DFT results

## MoNi (Pmma)
r2SCAN results
N(E) within ~0.2 eV of E$_{F}$: 0.845 states/eV per atom
avg. Fermi velocity v$_{F}$: 3.382 10⁵ m/s

## Ca$_{2}$IrInN (P4/mmm)
mBEEF results
N(E) within ~0.2 eV of E$_{F}$: 0.478 states/eV per atom

## Ba$_{4}$PN (P2/m)
LDA results
N(E) within ~0.2 eV of E$_{F}$: 0.627 states/eV per atom
ħω_p (directional average): 1.762 eV
bulk resistivity × MFP, directional mean: 48.49 10⁻¹⁶ Ω m²

## rutile CrO2 (P42/mnm)
LDA results
remark: not the ground state
N(E) within ~0.2 eV of E$_{F}$: 0.700 states/eV per atom
max. atomic spin moment m$_{s}$: 1.869 μ_B

## Co$_{7}$Al (Fm$\bar{3}$m)
PBEsol results
N(E) within ~0.2 eV of E$_{F}$: 1.319 states/eV per atom
spin polarization P close to the Fermi level: -62.16 %
max. atomic spin moment m$_{s}$: 1.467 μ_B

## CrMo$_{3}$Ru$_{2}$ (R$\bar{3}$m), (11$\bar{2}$0) plane strained biaxially by -1.2%
HSE06 results
N(E) within ~0.2 eV of E$_{F}$: 0.508 states/eV per atom
energy relative to the unstrained structure: 6.263 meV atom⁻¹
average in-plane normal stress (+ tensile, − compressive): -5.918 GPa

## RuRh (Pmma)
BEEF-vdW results
N(E) within ~0.2 eV of E$_{F}$: 1.256 states/eV per atom
avg. Fermi velocity v$_{F}$: 3.756 10⁵ m/s

## CdI2-type TiTe$_{2}$, sheared by +1.5% between the [1$\bar{1}$00] and [0001] axes
LDA results
N(E) within ~0.2 eV of E$_{F}$: 0.512 states/eV per atom
avg. Fermi velocity v$_{F}$: 3.943 10⁵ m/s

## CrB-type YGe (Cmcm)
vdW-DF3-opt1 results
N(E) within ~0.2 eV of E$_{F}$: 0.504 states/eV per atom
avg. Fermi velocity v$_{F}$: 4.523 10⁵ m/s

## La$_{3}$AlO (Pm$\bar{3}$m), sheared by +3.38% between the [110] and [001] axes
r2SCAN+D3(BJ) results
N(E) within ~0.2 eV of E$_{F}$: 0.585 states/eV per atom
energy relative to the unstrained structure: 3.163 meV atom⁻¹
shear stress τ: 1.231 GPa

## RhCu$_{2}$Al$_{4}$ (Cmmm)
LDA results
N(E) within ~0.2 eV of E$_{F}$: 0.244 states/eV per atom
Voigt–Reuss–Hill shear modulus: 87.78 GPa
E$_{Hill}$: 219.6 GPa
ν (Hill average): 0.251
speed of sound (longitudinal, polycrystalline): 6.755 km s⁻¹
polycrystalline transverse sound velocity: 3.897 km s⁻¹

## Ta3Mn (P4/mmm)
r2SCAN results
N(E) within ~0.2 eV of E$_{F}$: 0.595 states/eV per atom
avg. Fermi velocity v$_{F}$: 5.935 10⁵ m/s